According to r2SCAN+rVV10, tetragonal CaIr<sub>2</sub>Si<sub>2</sub> (space group I4/mmm) has a formation energy of -1.01 eV atom⁻¹.

At the DFT-r2SCAN level, tetragonal CsSn<sub>2</sub>Br<sub>5</sub> (space group I4/mcm) shows a formation energy of -1.18 eV atom⁻¹.

When CsNO2 (Pm-3m) is measured, the formation enthalpy is -85 kcal/mol (298 K). According to r2SCAN+rVV10, CsNO2 (space group Amm2) has a formation energy of -1.03 eV atom⁻¹.

According to DFT-r2SCAN, Ni3Ga3Si4 (space group Im-3m) has a formation energy of -0.26 eV atom⁻¹.

At the r2SCAN+rVV10 level, tetragonal ThSbN (space group P4/nmm) shows a formation energy of -1.49 eV atom⁻¹.

At the DFT-r2SCAN level, tetragonal thulium oxyselenide (Tm<sub>2</sub>O<sub>2</sub>Se) (space group I4/mmm) shows a formation energy of -3.44 eV atom⁻¹.

At the r2SCAN+rVV10 level, tetragonal SrPrTeBr<sub>3</sub> (space group P4mm) shows a formation energy of -2.10 eV atom⁻¹.

According to r2SCAN+rVV10, hexagonal Ca<sub>2</sub>Ga<sub>2</sub>I (space group P6<sub>3</sub>/mmc) has a formation energy of -0.99 eV atom⁻¹.

At the r2SCAN+rVV10 level, NaTlRe2O8 (space group P-3m1) shows a formation energy of -1.79 eV atom⁻¹.

At the DFT-PBEsol level, orthorhombic Ti<sub>2</sub>Nb<sub>2</sub>CuGe (space group F222) shows a formation energy of -0.29 eV atom⁻¹.

At the r2SCAN+U level, trigonal LiScMo<sub>3</sub>O<sub>8</sub> (space group P3m1) shows a formation energy of -2.36 eV atom⁻¹.

According to r2SCAN+rVV10, Cs3LiAuI5 (space group Cm) has a formation energy of -1.32 eV atom⁻¹.

At the r2SCAN+rVV10 level, cubic Cs<sub>3</sub>SbO<sub>4</sub> (space group I-43m) shows a formation energy of -1.66 eV atom⁻¹.

According to r2SCAN+U, triclinic Li<sub>2</sub>Ni<sub>2</sub>TiO<sub>5</sub> (space group P-1) has a formation energy of -2.20 eV atom⁻¹.

At the DFT-r2SCAN level, TaVTc2 (space group Fm-3m) shows a formation energy of -0.47 eV atom⁻¹.

At the DFT-r2SCAN level, fergusonite lanthanum niobate (space group C2/c) shows a formation energy of -3.42 eV atom⁻¹.